hydroxylated hexagonal La$_{2}$O$_{3}$(0001) (10.0 OH nm⁻²), reaction O-Ta(NtBu)(NEt2)2* + H2O → O-Ta(NtBu)(NEt2)(OH)* + HNEt2 (co-reactant's ligand exchange; following O-H* + Ta(NtBu)(NEt2)3 → O-Ta(NtBu)(NEt2)2* + HNEt2; the grafted Ta is bonded to one O and one OH of the surface), slab model with a 1.20 nm² lateral cell by r2SCAN+rVV10 → ΔE$_{ZPE}$ of the intrinsic activation barrier (adsorbed state → TS) -0.11 eV, ΔZPE of the transition state relative to the separated reactants -0.01 eV, zero-point vibrational contribution to ΔE$_{ads}$ in the pre-reaction state 0.11 eV, change in the reaction energy on including ZPE, for separated reactants going to separated products 0.12 eV
TiO$_{2}$(101) (anatase, clean surface), etch step *OH + *OH → *O + H2O(g) (H2O forming from OH and a neighbouring OH; once the site has reacted with 2 HBr), simulation box with 1.16 nm² in-plane area by r2SCAN+rVV10 (remark: the initial surface may have a lower form) → ZPE correction to E$_{a}$ -0.06 eV, zero-point energy change of reaction, to the separated products -0.06 eV
non-crystalline HfF$_{4}$, ligand transfer F* + BBr3 → Br* + BFBr2, which hands Br to a top Hf atom (originally bonded to 6 F), periodic surface cell, 1.39 nm² in area by r2SCAN+rVV10 (remark: one site of one small amorphous model) → vibrational zero-point correction to ΔE‡, relative to the first structure on the path -0.01 eV, zero-point correction to the apparent activation barrier, measured from the separated reactants 0.00 eV, change in zero-point energy on adsorption, before reaction 0.04 eV, zero-point correction to ΔE$_{r}$, non-interacting reactants to non-interacting products 0.02 eV
otherwise H-covered 3C-SiC(001)-2×1, reaction CH3* + H* → CH4(g) (recombinative desorption) at the two atoms of one dimer (Si-CH3 and Si-H), 1.52 nm² cell by r2SCAN+rVV10 (remark: other bonds change too) → ZPVE correction to the activation barrier -0.12 eV, change in the reaction energy on including ZPE, with the products fully separated -0.06 eV
OH-terminated α-cristobalite SiO$_{2}$(101), 4.9 single SiOH/nm², reaction O-Ga(NMe2)2* + H → O-Ga(NMe2)* + HNMe2 (ligand's removal by a hydrogen atom; following O-H* + Ga(NMe2)3 → O-Ga(NMe2)2* + HNMe2; the grafted Ga is bonded to one O and one OH of the surface), slab model with a 1.63 nm² lateral cell by r2SCAN+rVV10 (remark: the saddle may be that of another motion) → ΔE$_{ZPE}$ of the intrinsic activation barrier (adsorbed state → TS) 0.00 eV, ΔZPE of the transition state relative to the separated reactants 0.03 eV
otherwise clean pseudomorphic Si$_{0.5}$Ge$_{0.5}$(001)-2×1 on Si (−2.0% in-plane strain), reaction GaCH3* → Ga* + CH3* (decomposition of an adsorbed fragment; the group's CH3 moves to a surface Ge atom that is bonded to its site) bridging neighbouring atoms of two dimers in one row (Si and Si), slab model with a 2.36 nm² lateral cell by r2SCAN+rVV10 (remark: one random arrangement of the alloy; the reference surface relaxed to a lower form) → ZPVE correction to the activation barrier -0.05 eV, ZPE(final state) − ZPE(initial state) 0.02 eV
bare β-Ga2O3(010), etch step *Ga + *OH + HF(g) → *Ga-F + H2O(g) (HF turning OH into H2O; once the site has reacted with 1 HF), 1.37 nm² cell by r2SCAN+rVV10 (remark: the surface is metastable, as it has a lower form) → vibrational zero-point correction to ΔE‡ with respect to the pre-reaction adsorption complex -0.02 eV, ZPE(TS) − ZPE(separated reactants) 0.06 eV, vibrational zero-point correction to ΔE$_{ads}$ of the unreacted molecule 0.08 eV, ZPVE term in ΔE$_{r}$ (sep. reactants → sep. products) -0.02 eV
β-Si$_{3}$N$_{4}$(0001) with surface densities of 6.0 NH$_{2}$/nm² and 6.0 NH/nm², etch step (*N)2(*NH)SiF + HF(g) + NH3(g) → (*N)2SiF2···*NH2 + NH3(g) (HF adding across the Si-N back bond (to *NH), with NH3 as the proton's relay), periodic surface cell, 1.50 nm² in area by r2SCAN+rVV10 → change in zero-point energy from the adsorbed state to the transition state -0.05 eV, zero-point correction to the apparent activation barrier, measured from the separated reactants 0.09 eV, ZPE correction to ΔE$_{coads}$ of both molecules before reaction 0.14 eV, zero-point correction to ΔE$_{r}$, non-interacting reactants to non-interacting products 0.14 eV
otherwise clean (110)-oriented InSb surface, reaction Cl* + H* → HCl(g) (recombinative desorption) at two top atoms that face each other across a trough (In-Cl and Sb-H), slab model with a 1.80 nm² lateral cell by r2SCAN+rVV10 → ZPVE correction to the activation barrier -0.08 eV, change in the reaction energy on including ZPE, with the products fully separated -0.02 eV
bare (10$\bar{1}$0) face of hexagonal wurtzite ZnO, ligand transfer O* + SOBr2 → O-SOBr* + Br*, which hands Br to a top Zn atom (originally bonded to 3 O), periodic surface cell, 1.34 nm² in area by r2SCAN+rVV10 (remark: other bonds change too; the saddle covers only a later part of the step) → vibrational zero-point correction to ΔE‡, relative to the first structure on the path 0.00 eV, zero-point correction to the apparent activation barrier, measured from the separated reactants 0.02 eV
RuAl(110) with 4.0 Cl per nm² on its terrace, etch step *RuCl3 + *Cl → RuCl4(g) (the Ru is an adatom, and takes Cl from the terrace), 1.00 nm² cell by r2SCAN+rVV10 (remark: r2SCAN+rVV10's magnetism here may be an artefact) → zero-point vibrational energy correction to the activation barrier -0.01 eV
bare monoclinic HfO2(-111), reaction BCl3 → BCl2* + Cl* (dissociative adsorption), 1.31 nm² cell by r2SCAN+rVV10 → ΔZPE‡ relative to the adsorbed pre-reaction complex 0.00 eV, zero-point energy of the transition state relative to that of the isolated reactants 0.03 eV, ΔZPE_ads (pre-reaction state) 0.04 eV, zero-point energy correction to ΔE$_{rxn}$ (separated reactants → product) 0.04 eV
hydroxylated rutile SnO2(110), with 4.7 terminal OH and 4.7 bridging OH per nm², reaction O-SnBr3* + H2O → O-SnBr2(OH)* + HBr (co-reactant's ligand exchange; following O-H* + SnBr4 → O-SnBr3* + HBr; the grafted Sn is bonded to one O and one OH of the surface), 1.29 nm² cell by r2SCAN+rVV10 (remark: sensitive to the slab's thickness) → ΔE$_{ZPE}$ of the intrinsic activation barrier (adsorbed state → TS) -0.14 eV, ΔZPE of the transition state relative to the separated reactants -0.03 eV, zero-point vibrational contribution to ΔE$_{ads}$ in the pre-reaction state 0.11 eV, change in the reaction energy on including ZPE, for separated reactants going to separated products -0.05 eV
β-ZrF$_{4}$($\bar{1}$11) slab, ligand transfer F* + Ga(CH3)3 → CH3* + GaF(CH3)2, which hands CH3 to a top Zr atom (originally bonded to 6 F), periodic surface cell, 1.80 nm² in area by r2SCAN+rVV10 → change in zero-point energy from the adsorbed state to the transition state 0.02 eV, zero-point correction to the apparent activation barrier, measured from the separated reactants 0.06 eV, change in zero-point energy on adsorption, before reaction 0.04 eV, zero-point correction to ΔE$_{r}$, non-interacting reactants to non-interacting products -0.02 eV
pristine GaP(110), reaction NH3(g) → NH2* + H* (dissociative adsorption; NH2 goes to the Ga atom and H to the P atom) at two bonded surface atoms (bare Ga and bare P), simulation box cross-sectional area: 1.25 nm2 by r2SCAN+rVV10 → ΔZPE‡ relative to the adsorbed pre-reaction complex -0.20 eV, zero-point energy of the transition state relative to that of the isolated reactants -0.07 eV, ΔZPE_ads (pre-reaction state) 0.12 eV, zero-point energy correction to ΔE$_{rxn}$ (separated reactants → product) -0.03 eV
hydrogen-terminated Si(001)-2×1 surface with SB steps in the non-rebonded configuration, reaction SnH4(g) + H* → SnH3* + H2(g) (exchange with a surface group; the molecule's Sn atom gives one of its own H atoms to the leaving group, and takes the surface's) at a surface Si atom at a step's edge, slab model with a 4.73 nm² lateral cell by r2SCAN+rVV10 → ΔE$_{ZPE}$ of the intrinsic activation barrier (adsorbed state → TS) -0.10 eV, ΔZPE of the transition state relative to the separated reactants -0.07 eV, zero-point vibrational contribution to ΔE$_{ads}$ in the pre-reaction state 0.03 eV, change in the reaction energy on including ZPE, for separated reactants going to separated products -0.07 eV
bare W(110) facet, reaction NMe2* → NMe* + CH3* (ligand's decomposition on a metal; following HNMe2 → NMe2* + H), slab model with a 1.13 nm² lateral cell by r2SCAN+rVV10 → ZPVE correction to the activation barrier -0.12 eV, ZPE(final state) − ZPE(initial state) -0.11 eV
bare Cu(111) facet, reaction SiCl4 → SiCl3* + Cl* (dissociative adsorption), slab model with a 0.88 nm² lateral cell by r2SCAN+rVV10 → ΔE$_{ZPE}$ of the intrinsic activation barrier (adsorbed state → TS) -0.03 eV, ΔZPE of the transition state relative to the separated reactants -0.03 eV, zero-point vibrational contribution to ΔE$_{ads}$ in the pre-reaction state 0.00 eV, zero-point vibrational energy (ZPVE) correction to the reaction energy of the product relative to the separated reactants -0.03 eV
amorphous Si$_{2}$N$_{2}$O surface bearing 1.7 NH$_{2}$ groups, 3.4 OH groups and 3.4 NH groups per square nanometer, etch step (*N)(*O)2Si(NH2) + HF(g) + H2O(g) → (*O)2SiF(NH2) + *NH + H2O(g) (HF breaking the Si-N back bond, with H2O as the proton's relay), 1.18 nm² slab cell, reaction at the Si with starting bonds of 1.63 and 1.64 Å to O and 1.71 and 1.72 Å to N, of which the 1.72 Å one is cleaved by r2SCAN+rVV10 (remark: one patch of a glass that a learned potential made; one site of one small amorphous model; the surface is metastable, as it has a lower form) → vibrational zero-point correction to ΔE‡ with respect to the pre-reaction adsorption complex -0.08 eV, ZPE(TS) − ZPE(separated reactants) 0.09 eV, vibrational zero-point term in the energy of co-adsorption of both unreacted molecules 0.17 eV
Ge(100)-(2×1), with one H on each dimer atom, etch step (*Ge)2(*GeH)GeH + HCl(g) → (*Ge)2GeHCl + *GeH2 (HCl breaking the Ge-Ge dimer bond), 1.28 nm² cell by r2SCAN+rVV10 → vibrational zero-point correction to ΔE‡ with respect to the pre-reaction adsorption complex -0.07 eV, vibrational zero-point correction to ΔE$_{ads}$ of the unreacted molecule 0.03 eV
TiN(111), with a full layer of O in the places of the next N, and H on one O in three, reaction O-H* + WF6 → O-WF5* + HF (first ligand exchange), slab model with a 0.93 nm² lateral cell by r2SCAN+rVV10 → ΔE$_{ZPE}$ of the intrinsic activation barrier (adsorbed state → TS) -0.02 eV, ΔZPE of the transition state relative to the separated reactants -0.04 eV, zero-point vibrational contribution to ΔE$_{ads}$ in the pre-reaction state -0.02 eV, change in the reaction energy on including ZPE, for separated reactants going to separated products -0.14 eV
2×2 Al adatom structure of clean AlN(000$\bar{1}$), reaction Al(CH3)3(g) → Al(CH3)2* + CH3* (dissociative adsorption; Al(CH3)2 goes to the N rest atom and CH3 to the Al adatom) at an adatom and the nearest rest atom (bare Al and bare N), slab model with a 1.00 nm² lateral cell by r2SCAN+rVV10 → ΔE$_{ZPE}$ of the intrinsic activation barrier (adsorbed state → TS) -0.01 eV, ΔZPE of the transition state relative to the separated reactants -0.02 eV, zero-point vibrational contribution to ΔE$_{ads}$ in the pre-reaction state -0.01 eV